{"formula": "isolated neutral Zn–In atom pair", "case": "lowest electronic state found, classical scattering by the repulsive part of the potential, by centre-of-mass energy", "xc": "scalar-relativistic MP2", "remark": "not checked against measurements", "momentum-transfer cross section at 100 eV [Å²]": 4.42, "momentum-transfer cross section at 300 eV [Å²]": 2.85}